At the DFT-r2SCAN level, orthorhombic SnSr2S5 (space group P2_12_12, no. 18) shows an E_f of -1.46 eV per atom.